[HSE06 on r2SCAN geometries] Si3Ge in the P-4m2 structure with 1.04% substitution of Si by Bi (3.8×10²⁰ cm⁻³), ordered (non-random) alloy, ordered array of neutral dopants, site adjacent to 2 Si and 2 Ge atoms, undoped-host r2SCAN cell, site point group C2v, SOC off (remark: not checked against measurements; another form is close in energy, and other methods may prefer it): cell volume times rms matrix element of the dopant potential between conduction states separated by 0.57 Å⁻¹ and lying 0.21 eV from the band edge = 45 eV Å³
[PBEsol on r2SCAN geometries] RhAl [Pm-3m], Zn migration by the vacancy mechanism, on Al's site, paired with a vacancy of Al (remark: not checked against measurements; activation energies built on it missed their lab check): activation energy for migration in three dimensions = 2.11 eV, highest transition-state energy among the impurity hops, referenced to the ground-state impurity–vacancy complex = 1.94 eV
[r²SCAN] oxygen vacancy with incorporated hydrogen near the interface between amorphous La2O3 and the amorphous HfO2 beneath it, 0.5 Å from interface 1 on the amorphous HfO2 side (remark: one site in one model; a metastable level in HSE06; the glass itself may hold the carrier; the same calculation in HSE06 missed its lab check): (+1/0) charge transition level above the a-La2O3 VBM = 3.61 eV, (0/-1) charge transition level above the a-La2O3 VBM = 3.45 eV
[ωB97M-V/SMD//B3LYP-D4] first transition state in the aqueous cleavage of the Si-C bond of Si(OH)3-CH3 (a cluster model of a low-k organosilicate) by F⁻, 4 further explicit waters, etchant at 1 mol/L, associative path; at this point: Si-F forms: Wiberg bond index of the Si–C bond to the leaving group = 0.79, q_IAO(central Si) = 1.82 e, IAO charge on the leaving C = -0.93 e, WBI of the forming Si–F bond = 0.19
[HSE] zinc-blende GaP [F-43m], Cr on Ga's site, charge -2, spin 5/2, about Td symmetry, nucleus: P with 4 Ga at 2.35 to 2.36 Å, 9.74 Å from the atom with the most spin, mean of 12 alike (remark: the isotropic part lacks core polarization): isotropic component of the phosphorus-31 hyperfine tensor = 1.55 MHz, b(³¹P) (A∥ = a + 2b) = 0.09 MHz
[r²SCAN] amorphous In2O3, In atom (bonded to 6 O; 3.63 Å from the defect) at an O vacancy with one H 2.5 Å away (charge -1; as H on metal; the missing O was bonded to 3 In; the metals nearest to the vacant site are In at 1.7 Å, In at 2.0 Å, In at 2.5 Å, In at 3.3 Å and In at 4.0 Å) (remark: not checked against measurements; a learned potential made the glass; it may ionize in a larger cell; metals trap two of the electrons, and in HSE06 such forms are almost never as stable as charge +1; without the cell's charged background, about 0.2 eV higher per unit of positive charge; with the core hole its sign may differ): initial-state contribution to the In 1s binding energy shift from the average over In atoms in the defect-free film = -0.33 eV, initial-state In 1s core-level binding energy shift relative to the same atom in the defect-free structure = -0.14 eV
[HSE06-D3(BJ)//r2SCAN+rVV10 with a ωB97M-V cluster correction] (111)-oriented germanium in which every top surface atom carries one H atom, etch step (*Ge)SiBr3 + HF(g) + H2O(g) → *GeH + H2O(g) + SiBr3F(g) (HF breaking the last Si-Ge back bond, with H2O as the proton's relay), simulation cell of 1.25 nm² (remark: r2SCAN+rVV10 missed its lab check on barriers; a higher saddle may lie on the way; the saddle covers only a later part of the step; the saddle covers only part of the step): ΔE‡_rev (adsorbed products → TS) = 2.30 eV
[r2SCAN on HSE06 geometries] 4H-SiC [P63mc], Be on Si's site next to interstitial F, 4H polytype, charge 0, spin 1/2, on the hexagonal site of Si, about Cs symmetry, nucleus: C with 4 Si at 1.88 to 1.89 Å, 2.87 Å from the atom with the most spin, mean of 2 alike (remark: in a test radical the isotropic part was over 25% off the all-electron value): isotropic HFCC for ¹³C = 14.7 MHz, ¹³C anisotropic hyperfine parameter b (A∥ = a + 2b) = 4.40 MHz
[LAK on r2SCAN geometries] amorphous In-Ga-Zn oxide (In:Ga:Zn = 1:2:1), Zn atom (with a share of the trapped electrons; neighbours O at 1.97, 2.03 and 2.28 Å; nearest metal Ga at 2.36 Å; 2.78 Å from the defect) at interstitial H (charge -1; as a hydroxyl; nearest metals Zn at 2.2 Å, Ga at 2.2 Å, In at 2.7 Å, Zn at 2.8 Å and Ga at 3.1 Å) (remark: such values missed their lab check; a learned potential made the glass; metals trap two of the electrons, and in HSE06 such forms are almost never as stable as charge +1): electric quadrupole interaction constant C_Q(⁶⁷Zn) = 29.7 MHz, η (EFG) = 0.27
[DD-PBE0] substitutional fluorine impurity (F_O) in an amorphous oxide of Ga and Zn in the atomic ratio 1:5, in place of an O atom that was bonded to four Zn atoms at 1.93, 1.95, 1.95 and 2.02 Å (remark: a learned potential made the glass; not checked against measurements; one site in one model): reaction energy for filling the oxygen vacancy with ½F2 (charge state +2 → +1, Fermi level at the CBM, negative if favorable) = -6.13 eV
[r²SCAN] amorphous In-Zn oxide (In:Zn = 1:2), Zn atom (bonded to 4 O at 1.97 to 2.11 Å), defect-free, quenched sample 5 (remark: such values missed their lab check; a learned potential made the glass): electric quadrupole interaction constant C_Q(⁶⁷Zn) = 16.1 MHz, η (EFG) = 0.73
[HSE06 ΔSCF on r2SCAN geometries] amorphous In-Ga-Zn oxide (In:Ga:Zn = 3:1:2), In atom (with a share of the trapped electrons; neighbours O at 2.12, 2.22 and 2.26 Å; nearest metal Zn at 3.05 Å; 1.47 Å from the defect) at an O vacancy with one H 2.8 Å away (charge -1; as H on metal; the missing O was bonded to 2 In, 1 Ga and 1 Zn; the metals nearest to the vacant site are In at 1.5 Å, In at 2.1 Å, Zn at 2.2 Å, Ga at 2.2 Å and Ga at 3.4 Å) (remark: not checked against measurements; a learned potential made the glass; metals trap two of the electrons, and in HSE06 such forms are almost never as stable as charge +1; without the cell's charged background, about 0.2 eV higher per unit of positive charge): In 3d core-level shift (CLS) from the mean In binding energy in the pristine film = -0.17 eV